DFT results

zirconium nickel tin half-Heusler (temperature: 300) was studied in Boltzmann equation in PET-MAD, on a structure that the potential relaxed and DFT didn't, where its share of the lattice thermal conductivity that is tunnelling between modes at 300 K by the Boltzmann equation in a learned potential equals 0.85 %, its share of the heat-carrying phonons' scattering that is by four-phonon collisions at 300 K by the Boltzmann equation in a learned potential equals 3.8 %, its free path beyond which half of the heat is carried at 300 K by the Boltzmann equation in a learned potential equals 35.6 nm, its lattice thermal conductivity along a at 300 K by the Boltzmann equation in a learned potential equals 14.30 W/(m K), its lattice thermal conductivity along b at 300 K by the Boltzmann equation in a learned potential equals 14.30 W/(m K) and its lattice thermal conductivity along c at 300 K by the Boltzmann equation in a learned potential equals 14.30 W/(m K). As measured, it has a thermal conductivity of 8.8 W/(m K) (half-Heusler, 298 K) and a thermal conductivity of 11.4 W/(m K) (half-Heusler, 298 K). TmRhTe [F-43m] (element: Te) was studied in r²SCAN+rVV10, harmonic, where its root-mean-square displacement of Te along one axis at 298 K by r2SCAN with dispersion forces equals 0.069 Å. Within DFT (r2SCAN), rhombohedral Au<sub>3</sub>InO<sub>6</sub> [R-3] is found to have a bulk modulus of 167 GPa. cubic LiNi<sub>20</sub>Si<sub>2</sub>B<sub>6</sub> [Fm-3m] was studied in DFT (r2SCAN), where its formation energy equals -0.3 eV per atom. orthorhombic Pd<sub>19</sub>Pt<sub>2</sub>Au<sub>6</sub>O<sub>30</sub> [Immm] was studied in DFT (r2SCAN), where its formation energy equals -0.5 eV per atom. monoclinic Ti<sub>5</sub>N<sub>2</sub>(11-1) [C2/c] was studied in DFT (r2SCAN), where its surface energy equals 2.4 J/m². Within hybrid DFT (HSE06), orthorhombic ordered Ge<sub>0.125</sub>Si<sub>0.875</sub>O<sub>2</sub> [Cmmm] is found to have a computed band gap of 6.8 eV. wurtzite beryllium telluride was studied in hybrid DFT (HSE06) (remark: with a line 93% as strong at 451 cm⁻¹), where its frequency of the strongest Raman line in HSE06 equals 469 cm⁻¹. ZnO [F-43m] (temperature: 300, grain: 20) was studied in Boltzmann equation in the hybrid HSE06, where its mean lattice thermal conductivity at 300 K by the Boltzmann equation in HSE06 equals 59.90 W/(m K), its lattice thermal conductivity in its worst direction at 300 K by the Boltzmann equation in HSE06 equals 59.90 W/(m K), its ratio of the best direction's lattice thermal conductivity to the worst's at 300 K by the Boltzmann equation in HSE06 equals 1.00, its mean width of the phonons, as a share of their frequency, at 300 K by the Boltzmann equation in HSE06 equals 0.82 %, its share of the lattice thermal conductivity that is tunnelling between modes at 300 K by the Boltzmann equation in HSE06 equals 0.66 % and its mean lattice thermal conductivity in HSE06 at 300 K in grains of 20 nm equals 11.9 W/(m K). In experiments on ZnO (hexagonal, P63mc), the thermal conductivity is 54 W/(m K) (300 K, mean over crystal axes). Within r²SCAN+rVV10, MgAl3NOF12 [P1] is found to have a computed band gap of 2.2 eV. monoclinic Cs<sub>2</sub>WO<sub>2</sub>F<sub>4</sub> [Cm] was studied in DFT (r2SCAN), where its magnetic moment equals 0.0 μB per atom. Within DFT (r2SCAN), hexagonal ordered Hf<sub>0.5</sub>Ti<sub>0.5</sub>B<sub>2</sub>(0001) [P6/mmm] is found to have a surface energy of 4.1 J/m².